First-principles data

1. Na2Ca(O2)2 in Immm: the Bethe-Salpeter equation for an X-ray absorption spectrum (on r²SCAN's bands) BSE absorption cross-section at the first O K-edge peak 5.45 Mb